## Sn₃RhRu₂U₃ (space group P-6, #174)
r²SCAN results
magnetic moment: 0.68 μB/atom

## ordered In₀.₈Ga₀.₂As₀.₆Sb₀.₄ (space group Cm, #8)
r²SCAN+D3(BJ)-ATM results
calculated occupied-unoccupied gap: 0.000 eV

## zinc(II) selenide (ZnSe) (space group R3m, #160), (11-20)-oriented surface, film thickness 6.0 Å
optB88-vdW results
ionisation energy: 5.91 eV
experimental value: ZnSe (phase not stated): ionisation energy = 6.82 eV (photothreshold)

## H2MnAsO5 (space group C2/c), neutral Li interstitial, 36-atom cell
vdW-DF2 results
remark: not the ground state
total spin moment ms of the cell: 17 μ_B
largest on-site spin moment: 3.995 μ_B

## Al4PAs2Sb (space group I-42m), (100) surface, 5.7 Å film
HSE06 results
ionisation energy: 5.81 eV

## Cu₂Pd (001) surface (space group I4/mmm, #139), film thickness 13.4 Å
LDA results
E_vac − EF: 4.78 eV

## ordered Hf₀.₅Zr₀.₅Ag (space group P4mm, #99)
AM05 results
density of states N(E) averaged over approximately EF ± 0.4 eV: 0.532 states/eV per atom

## Hf6RuIn2 (space group P-62m)
TM results
density of states N(E) averaged over approximately EF ± 0.4 eV: 1.014 states/eV per atom